Calculated properties

| Crystal | Symmetry | Functional | Remark | Magnetic moment per atom [μB per atom] |
|---|---|---|---|---|
| RaHfS3 | P63/mmc | r²SCAN+rVV10 | - | 0.00 |
| Ca6Ni16Ge7 | Fm-3m | r2SCAN meta-GGA | the magnetic order is undecided | 0.07 |
| Na9Ir8O24 | P-1 | r2SCAN meta-GGA | the magnetic order is undecided | 0.12 |
| half-Heusler UPtSn | - | r²SCAN+rVV10 | - | 0.00 |
| MgRh5In4 | C2/m | r2SCAN meta-GGA | - | 0.00 |
| KCr4S8 | R-3m | r2SCAN meta-GGA | the magnetic order is undecided | 0.00 |
| CaMgCo2Si2 | P4/nmm | r²SCAN+rVV10 | - | 0.00 |
| ScPd2Zn | Fm-3m | r2SCAN meta-GGA | - | 0.00 |